Calculated properties

We ran r2SCAN+rVV10 on a surface O atom (bonded to Si, and to W of the adsorbate; 0.1 Å below the adsorbate-free surface's top heavy atom) beside the adsorbed product of the step O-WF5* + Si2H6 → O-WHF4* + SiH2(SiH3)F (earlier: WF6 binds at O-H and loses F as HF) on OH-terminated α-cristobalite SiO2(101) bearing 4.9 single Si–OH groups per square nanometer (surface coverage 0.61 nm⁻²) (remark: the product may have lower forms) and found that its d_O-Si is 1.64 Å and its O(surface)-W(adsorbate) bond distance is 1.85 Å.